Task: estimate the r2SCAN+U result for orthorhombic CoDyO3 (Pnma, #62).
Answer: formation energy -2.62 eV atom⁻¹

Q: What does r²SCAN give for NiPd5Se (P4/mmm)?
A: The formation energy is -0.09 eV atom⁻¹.

Q: What does r2SCAN+rVV10 give for La4TeSeS2 (P2/m)?
A: The formation energy is -2.25 eV atom⁻¹.

Task: estimate the r²SCAN result for tetragonal Ga4ZnAu3Sr2 (P-4m2, #115).
Answer: formation energy -0.59 eV atom⁻¹